Crystal & Symmetry & Functional & E$_{inv}$ (r2SCAN, negative for inverted bands) [eV] \\
\hline
BaSeO$_3$ & Pm-3m & r2SCAN with spin-orbit coupling & -2.21 \\
Bi$_2$Po$_2$Te & P-3m1 & r2SCAN with spin-orbit coupling & -1.00 \\